First-principles data

We ran HSE06+D3(BJ)//r2SCAN+rVV10 on Al_6 on the (101) face of α-cristobalite SiO2, single silanol number 4.9 OH/nm² (best structure from the search, no reaction with the substrate) (remark: the same calculation in r2SCAN+rVV10 missed its lab check; may include a change of the surface itself; rests on an intact structure that is metastable against reacting with the surface) and found that its Eb/n relative to isolated adatoms (positive = attractive) is 1.41 eV, its average binding energy per atom of the supported cluster, free-atom reference (positive = bound) is 2.24 eV and its fragmentation energy into adsorbed clusters of 4 and 2 atoms is 3.26 eV.
When a 5-atom Ag cluster on Si(100)-(2×1), with one H on each dimer atom (lowest form found, unreacted with the surface) is calculated with r2SCAN+rVV10 (remark: this method missed its lab check), the Eb/n relative to isolated adatoms (positive = attractive) is 0.67 eV, the energy per atom relative to the bulk metal is 1.30 eV, the average binding energy per atom of the supported cluster, free-atom reference (positive = bound) is 1.87 eV and the fragmentation energy into adsorbed clusters of 3 and 2 atoms is 1.23 eV.
When the clean GaN(10-10) surface with an adsorbed Ni_3 cluster (best structure from the search, no reaction with the substrate) is calculated with r2SCAN+rVV10 (remark: this method missed its lab check), the Eb/n relative to isolated adatoms (positive = attractive) is 0.74 eV, the energy cost of splitting off one atom as an isolated adatom is 0.88 eV, the energy per atom relative to the bulk metal is 1.32 eV and the average binding energy per atom of the supported cluster, free-atom reference (positive = bound) is 3.52 eV.
We ran r2SCAN+rVV10 on a 2-atom Ir cluster on bare C54-TiSi2(001) (lowest-energy structure found, surface reactions included) (remark: this method missed its lab check; may include a change of the surface itself; it reacts with the surface, and a lower structure may well be missing; the thin slab distorts; the surface is metastable, as it has a lower form) and found that its Eb/n relative to isolated adatoms (positive = attractive) is -0.02 eV, its energy per atom relative to the bulk metal is -1.13 eV and its average binding energy per atom of the supported cluster, free-atom reference (positive = bound) is 8.71 eV.
When the clean TaC(100) surface with an adsorbed Co_4 cluster (best structure from the search, no reaction with the substrate) is calculated with RPBE (remark: the same calculation in r2SCAN+rVV10 missed its lab check), the Eb/n relative to isolated adatoms (positive = attractive) is 0.83 eV, the energy cost of splitting off one atom as an isolated adatom is 1.26 eV, the energy per atom relative to the bulk metal is 0.86 eV, the average binding energy per atom of the supported cluster, free-atom reference (positive = bound) is 3.49 eV and the fragmentation energy into adsorbed clusters of 2 and 2 atoms is 1.00 eV.
When a 5-atom Cu cluster on bare β-Mo2N(001) (best structure from the search, no reaction with the substrate) is calculated with r2SCAN+rVV10 (remark: this method missed its lab check; the slab's magnetism may be an artefact), the Eb/n relative to isolated adatoms (positive = attractive) is 0.19 eV, the energy cost of splitting off one atom as an isolated adatom is 0.48 eV, the energy per atom relative to the bulk metal is 0.41 eV, the average binding energy per atom of the supported cluster, free-atom reference (positive = bound) is 3.73 eV and the fragmentation energy into adsorbed clusters of 3 and 2 atoms is 1.18 eV.
When a 5-atom Al cluster on monolayer WSe2 (lowest form found, unreacted with the surface) is calculated with DFT-PBEsol (remark: the same calculation in r2SCAN+rVV10 missed its lab check), the Eb/n relative to isolated adatoms (positive = attractive) is 1.01 eV, the energy cost of splitting off one atom as an isolated adatom is 1.36 eV, the energy per atom relative to the bulk metal is 1.56 eV, the average binding energy per atom of the supported cluster, free-atom reference (positive = bound) is 2.25 eV and the fragmentation energy into adsorbed clusters of 3 and 2 atoms is 2.70 eV.
When a 5-atom Co cluster on monolayer 1T-PtSe2 (lowest form found, unreacted with the surface) is calculated with DFT-PBEsol (remark: the same calculation in r2SCAN+rVV10 missed its lab check; rests on an intact structure that is metastable against reacting with the surface; the program warned about an electronic state; the flat form isn't level), the Eb/n relative to isolated adatoms (positive = attractive) is 0.72 eV, the energy cost of splitting off one atom as an isolated adatom is 1.00 eV, the energy per atom relative to the bulk metal is 2.03 eV and the average binding energy per atom of the supported cluster, free-atom reference (positive = bound) is 3.79 eV.
We ran r2SCAN+rVV10 on W_3 cluster supported on a MoS2 monolayer (best structure from the search, no reaction with the substrate) (remark: this method missed its lab check; rests on an intact structure that is metastable against reacting with the surface) and found that its Eb/n relative to isolated adatoms (positive = attractive) is 2.02 eV, its energy cost of splitting off one atom as an isolated adatom is 3.31 eV, its energy per atom relative to the bulk metal is 4.41 eV and its average binding energy per atom of the supported cluster, free-atom reference (positive = bound) is 3.94 eV.
When Cu3/Mo(110) (best structure from the search, no reaction with the substrate) is calculated with DFT-PBEsol (remark: the same calculation in r2SCAN+rVV10 missed its lab check), the Eb/n relative to isolated adatoms (positive = attractive) is 0.20 eV, the energy cost of splitting off one atom as an isolated adatom is 0.33 eV, the energy per atom relative to the bulk metal is 0.13 eV and the average binding energy per atom of the supported cluster, free-atom reference (positive = bound) is 3.94 eV.
When a 2-atom Ir cluster on hydroxylated monoclinic HfO2(-111), with 2.3 terminal OH and 2.3 bridging OH per nm² (lowest-energy structure found, surface reactions included) is calculated with HSE06+D3(BJ)//r2SCAN+rVV10 (remark: the same calculation in r2SCAN+rVV10 missed its lab check; it reacts with the surface, and a lower structure may well be missing), the Eb/n relative to isolated adatoms (positive = attractive) is 0.47 eV and the average binding energy per atom of the supported cluster, free-atom reference (positive = bound) is 3.78 eV.
We ran rev-vdW-DF2 on palladium cluster (n = 3) on a graphene support (best structure from the search, no reaction with the substrate) (remark: the same calculation in r2SCAN+rVV10 missed its lab check) and found that its Eb/n relative to isolated adatoms (positive = attractive) is 0.45 eV, its energy cost of splitting off one atom as an isolated adatom is 0.80 eV, its energy per atom relative to the bulk metal is 2.25 eV and its average binding energy per atom of the supported cluster, free-atom reference (positive = bound) is 1.77 eV.
We ran rev-vdW-DF2 on a 4-atom Ir cluster on bare MgO(100) (lowest form found, unreacted with the surface) (remark: the same calculation in r2SCAN+rVV10 missed its lab check) and found that its Eb/n relative to isolated adatoms (positive = attractive) is 2.43 eV, its energy cost of splitting off one atom as an isolated adatom is 3.74 eV, its energy per atom relative to the bulk metal is 3.10 eV, its average binding energy per atom of the supported cluster, free-atom reference (positive = bound) is 4.61 eV and its fragmentation energy into adsorbed clusters of 2 and 2 atoms is 4.53 eV.
We ran rev-vdW-DF2 on a supported In_5 cluster on bare α-Al2O3(0001) (best structure from the search, no reaction with the substrate) (remark: the same calculation in r2SCAN+rVV10 missed its lab check; the flat form isn't level) and found that its Eb/n relative to isolated adatoms (positive = attractive) is 0.48 eV, its energy cost of splitting off one atom as an isolated adatom is 0.64 eV, its average binding energy per atom of the supported cluster, free-atom reference (positive = bound) is 2.07 eV and its fragmentation energy into adsorbed clusters of 3 and 2 atoms is 0.93 eV.
We ran DFT-PBEsol on a 3-atom Cu cluster on bare Si0.5Ge0.5(100), with buckled dimers (p(2×2)) (best structure from the search, no reaction with the substrate) (remark: the same calculation in r2SCAN+rVV10 missed its lab check; may include a change of the surface itself; an atom lies within the surface) and found that its Eb/n relative to isolated adatoms (positive = attractive) is 0.44 eV, its energy per atom relative to the bulk metal is 0.71 eV and its average binding energy per atom of the supported cluster, free-atom reference (positive = bound) is 3.37 eV.
When a supported Ru_4 cluster on bare TiN(111), Ti-terminated (best structure from the search, no reaction with the substrate) is calculated with r2SCAN+rVV10 (remark: this method missed its lab check; a larger cell may hold a lower, longer shape; the program warned about an electronic state; the slab's magnetism may be an artefact), the Eb/n relative to isolated adatoms (positive = attractive) is 0.06 eV and the energy cost of splitting off one atom as an isolated adatom is 0.08 eV.
We ran r2SCAN+rVV10 on Cu5/Co(0001) (best structure from the search, no reaction with the substrate) (remark: this method missed its lab check) and found that its Eb/n relative to isolated adatoms (positive = attractive) is 0.33 eV, its energy cost of splitting off one atom as an isolated adatom is 0.53 eV, its energy per atom relative to the bulk metal is 0.43 eV, its average binding energy per atom of the supported cluster, free-atom reference (positive = bound) is 3.71 eV and its fragmentation energy into adsorbed clusters of 3 and 2 atoms is 0.74 eV.
We ran r2SCAN+rVV10 on Sn_4/θ-TaN(0001)-Ta (clean surface, Ta-terminated) (best structure from the search, no reaction with the substrate) (remark: this method missed its lab check; a larger cell may hold a lower, longer shape; the program warned about an electronic state; the slab's magnetism may be an artefact) and found that its Eb/n relative to isolated adatoms (positive = attractive) is 0.18 eV, its energy cost of splitting off one atom as an isolated adatom is 0.19 eV, its average binding energy per atom of the supported cluster, free-atom reference (positive = bound) is 4.92 eV and its fragmentation energy into adsorbed clusters of 2 and 2 atoms is 0.13 eV.
When Pt_4 adsorbed on a 2D h-BN monolayer (best structure from the search, no reaction with the substrate) is calculated with HSE06+D3(BJ)//r2SCAN+rVV10 (remark: the same calculation in r2SCAN+rVV10 missed its lab check; a much lower form may have been missed), the Eb/n relative to isolated adatoms (positive = attractive) is 1.54 eV, the average binding energy per atom of the supported cluster, free-atom reference (positive = bound) is 3.03 eV and the fragmentation energy into adsorbed clusters of 2 and 2 atoms is 3.81 eV.
We ran DFT-PBEsol on Mo4/W(110) (best structure from the search, no reaction with the substrate) (remark: the same calculation in r2SCAN+rVV10 missed its lab check) and found that its Eb/n relative to isolated adatoms (positive = attractive) is 0.37 eV, its energy cost of splitting off one atom as an isolated adatom is 0.79 eV, its energy per atom relative to the bulk metal is 0.54 eV, its average binding energy per atom of the supported cluster, free-atom reference (positive = bound) is 6.58 eV and its fragmentation energy into adsorbed clusters of 2 and 2 atoms is 0.89 eV.
When a supported Ru_6 cluster on 1L HfS2 (1T polytype) (best structure from the search, no reaction with the substrate) is calculated with HSE06+D3(BJ)//r2SCAN+rVV10 (remark: the same calculation in r2SCAN+rVV10 missed its lab check; a larger cell may hold a lower, longer shape; rests on an intact structure that is metastable against reacting with the surface; the flat form isn't level), the Eb/n relative to isolated adatoms (positive = attractive) is -0.16 eV and the average binding energy per atom of the supported cluster, free-atom reference (positive = bound) is 4.09 eV.
When Rh4/Cu(100) (best structure from the search, no reaction with the substrate) is calculated with RPBE (remark: the same calculation in r2SCAN+rVV10 missed its lab check; a larger cell may hold a lower, longer shape), the Eb/n relative to isolated adatoms (positive = attractive) is 0.54 eV, the energy cost of splitting off one atom as an isolated adatom is 0.90 eV, the energy per atom relative to the bulk metal is 0.90 eV, the average binding energy per atom of the supported cluster, free-atom reference (positive = bound) is 4.09 eV and the fragmentation energy into adsorbed clusters of 2 and 2 atoms is 1.10 eV.
We ran DFT-PBEsol on the clean ZrN(100) surface with an adsorbed Mo_2 cluster (best structure from the search, no reaction with the substrate) (remark: the same calculation in r2SCAN+rVV10 missed its lab check) and found that its Eb/n relative to isolated adatoms (positive = attractive) is 0.97 eV, its energy cost of splitting off one atom as an isolated adatom is 1.95 eV, its energy per atom relative to the bulk metal is 2.52 eV and its average binding energy per atom of the supported cluster, free-atom reference (positive = bound) is 4.60 eV.
We ran r2SCAN+rVV10 on a 4-atom Ni cluster on Ru(0001), with a quarter layer of O in hcp hollows (2×2) (lowest form found, unreacted with the surface) (remark: this method missed its lab check; rests on an intact structure that is metastable against reacting with the surface; the program warned about an electronic state; the slab's magnetism may be an artefact) and found that its Eb/n relative to isolated adatoms (positive = attractive) is 0.63 eV, its energy cost of splitting off one atom as an isolated adatom is 0.79 eV, its energy per atom relative to the bulk metal is 0.76 eV, its average binding energy per atom of the supported cluster, free-atom reference (positive = bound) is 4.09 eV and its fragmentation energy into adsorbed clusters of 2 and 2 atoms is 1.39 eV.
We ran DFT-PBEsol on the clean RuO2(110) surface with an adsorbed Ti_2 cluster (lowest-energy structure found, surface reactions included) (remark: the same calculation in r2SCAN+rVV10 missed its lab check; it reacts with the surface, and a lower structure may well be missing; the slab's magnetism may be an artefact) and found that its Eb/n relative to isolated adatoms (positive = attractive) is 0.97 eV, its energy per atom relative to the bulk metal is -3.46 eV and its average binding energy per atom of the supported cluster, free-atom reference (positive = bound) is 9.29 eV.
We ran r2SCAN+rVV10 on a 3-atom W cluster on Ge(100)-(2×1):H with one H on each dimer atom (lowest-energy structure found, surface reactions included) (remark: this method missed its lab check; may include a change of the surface itself; it reacts with the surface, and a lower structure may well be missing) and found that its Eb/n relative to isolated adatoms (positive = attractive) is 1.66 eV, its energy per atom relative to the bulk metal is 2.40 eV and its average binding energy per atom of the supported cluster, free-atom reference (positive = bound) is 5.95 eV.
We ran r2SCAN+rVV10 on the clean AlN(10-10) surface with an adsorbed Ru_6 cluster (best structure from the search, no reaction with the substrate) (remark: this method missed its lab check; a larger cell may hold a lower, longer shape; the program warned about an electronic state; the flat form isn't level) and found that its Eb/n relative to isolated adatoms (positive = attractive) is 1.71 eV, its energy cost of splitting off one atom as an isolated adatom is 2.72 eV, its energy per atom relative to the bulk metal is 1.93 eV, its average binding energy per atom of the supported cluster, free-atom reference (positive = bound) is 4.74 eV, its fragmentation energy into adsorbed clusters of 4 and 2 atoms is 2.90 eV and its fragmentation energy into adsorbed clusters of 3 and 3 atoms is 3.56 eV.
We ran r2SCAN+rVV10 on a cluster of 2 Ir atoms on adsorbate-free tetragonal W2N(001) isostructural with β-Mo2N (lowest-energy structure found, surface reactions included) (remark: this method missed its lab check; it reacts with the surface, and a lower structure may well be missing; the slab's magnetism may be an artefact; the surface is metastable, as it has a lower form) and found that its Eb/n relative to isolated adatoms (positive = attractive) is 0.01 eV, its energy per atom relative to the bulk metal is -0.17 eV and its average binding energy per atom of the supported cluster, free-atom reference (positive = bound) is 7.75 eV.
When Mo5/Pt(111) (best structure from the search, no reaction with the substrate) is calculated with r2SCAN+rVV10 (remark: this method missed its lab check; rests on an intact structure that is metastable against reacting with the surface; the program warned about an electronic state), the Eb/n relative to isolated adatoms (positive = attractive) is 0.47 eV, the energy cost of splitting off one atom as an isolated adatom is 0.35 eV, the energy per atom relative to the bulk metal is 1.02 eV, the average binding energy per atom of the supported cluster, free-atom reference (positive = bound) is 4.97 eV and the fragmentation energy into adsorbed clusters of 3 and 2 atoms is 0.71 eV.
We ran HSE06+D3(BJ)//r2SCAN+rVV10 on a supported Ir_4 cluster on bare α-MoO3(010) (best structure from the search, no reaction with the substrate) (remark: the same calculation in r2SCAN+rVV10 missed its lab check; rests on an intact structure that is metastable against reacting with the surface; the program warned about an electronic state) and found that its Eb/n relative to isolated adatoms (positive = attractive) is 0.30 eV, its average binding energy per atom of the supported cluster, free-atom reference (positive = bound) is 4.18 eV and its fragmentation energy into adsorbed clusters of 2 and 2 atoms is 0.82 eV.
When a 2-atom W cluster on bare β-Si3N4(0001) (lowest form found, unreacted with the surface) is calculated with r2SCAN+rVV10 (remark: this method missed its lab check; rests on an intact structure that is metastable against reacting with the surface; the surface is metastable, as it has a lower form; the flat form isn't level), the Eb/n relative to isolated adatoms (positive = attractive) is 0.00 eV, the energy cost of splitting off one atom as an isolated adatom is 0.01 eV, the energy per atom relative to the bulk metal is 1.65 eV and the average binding energy per atom of the supported cluster, free-atom reference (positive = bound) is 6.70 eV.
When W_2 cluster supported on a MoSe2 monolayer (best structure from the search, no reaction with the substrate) is calculated with rev-vdW-DF2 (remark: the same calculation in r2SCAN+rVV10 missed its lab check; rests on an intact structure that is metastable against reacting with the surface), the Eb/n relative to isolated adatoms (positive = attractive) is 1.82 eV, the energy cost of splitting off one atom as an isolated adatom is 3.64 eV, the energy per atom relative to the bulk metal is 5.18 eV and the average binding energy per atom of the supported cluster, free-atom reference (positive = bound) is 3.56 eV.